thallium silver bismuth bromide Tl2AgBiBr6 (P2_1/c) by r2SCAN+rVV10 => mean Bader basin volume V_Bader of Tl 31.1 Å3, mean Bader basin volume V_Bader of Ag 19.5 Å3, mean Bader basin volume V_Bader of Bi 21.9 Å3, mean Bader basin volume V_Bader of Br 35.7 Å3
Zr-Ti-Co compound ZrTi5Co6 (Cmmm) by r²SCAN => zz component of the Zr electric-field-gradient tensor in its principal axis system -0.16 ×10²¹ V/m², ηQ(Zr) 0.97, modulus of the zirconium nuclear quadrupole coupling e²Qq/h 0.670 MHz, highest zero-field quadrupole resonance frequency of the Zr nuclei 0.178 MHz
strontium calcium antimonide SrCa5Sb4 (C2/m) by r2SCAN+rVV10 => elastic stiffness C44 24.9 GPa, elastic stiffness C55 7.0 GPa, elastic stiffness C66 23.6 GPa, elastic stiffness C15 4.2 GPa, elastic stiffness C25 -1.9 GPa, elastic stiffness C35 -0.8 GPa
Ti-Cu-Zn compound Ti5CuZn4 (Pmma) by r²SCAN => D(EF) 0.64 per eV per atom
cesium manganese selenide CsMnSe2 (Immm) by r2SCAN+rVV10 => me*[001] 1.8 m₀, me* along b 3.4 m₀, effective electron mass in the a direction 3.5 m₀
Sr-Ag-Zn compound Sr2Ag5Zn5 (Pmmm) by r²SCAN => mean Bader basin volume V_Bader of Sr 19.2 Å3, mean Bader basin volume V_Bader of Ag 21.7 Å3, mean Bader basin volume V_Bader of Zn 18.4 Å3
Hf-Ta-Fe-Ga compound Hf3Ta3FeGa2 (P-62m) by r²SCAN => plasma frequency 4.09 eV, root-mean-square Fermi velocity 4.28 ×10⁵ m/s, ρ·λ 13.2 ×10⁻¹⁶ Ω m², minimum plasma energy ħω_p 1.99 eV, largest principal plasma frequency 6.50 eV, ρλ product along the best axis 5.42 ×10⁻¹⁶ Ω m²
indium orthovanadate (Pnc2) by r²SCAN => me* 3.00 m₀
NbNiB (C2/m) by r²SCAN => L* 76, a* value 1, b* coordinate in CIELAB colour space -1, C* 2
Zr5P2Se4 (R-3m) by r2SCAN+rVV10 => real relative permittivity (n² − k²) at 633 nm 2.9, imaginary part of the dielectric function at 633 nm 19
Sc2PtAu (Fm-3m) by r²SCAN => mean Bader basin volume V_Bader of Sc 10.5 Å3, mean Bader basin volume V_Bader of Pt 27.3 Å3, mean Bader basin volume V_Bader of Au 25.8 Å3
cerium silicide CeSi5 (Immm) by r²SCAN => magnetisation μ0M 0.029 T, Fermi-level spin polarization 6 %
barium chromium sulfide Ba2CrS4 (Pnma) by r2SCAN+rVV10 => electron DOS mass mde 0.81 m₀, 300 K effective density of conduction-band states NC 1.8e+19 cm⁻³, energy separation to the next conduction band of the same spin 0.02 eV, ΔE from CBM to opposite-spin CBM 0.68 eV, effective mass (holes) 1.4 m₀, density of states effective mass of holes 1.3 m₀
silver zinc tungsten oxide AgZn2WO6 (C2/m) by r²SCAN => mean Bader effective charge QB of Ag 1.02 e, mean Bader effective charge QB of Zn 1.39 e, mean Bader effective charge QB of W 3.15 e, mean Bader effective charge QB of O -1.16 e
SrNiGeN (P4/nmm) by r²SCAN => ΔHf -0.66 eV per atom
hafnium(IV) fluoride (C2/c) by HSE06 => calculated E_gap 7.79 eV